atomic H adsorbed on Rh(111) precovered with 2.5 Me-amd per nm² (1.57 nm² cell, Me-amd: N,N'-dimethylacetamidinate) was studied in rev-vdW-DF2, where its closest H(ads)–Rh(surf) contact equals 1.85 Å.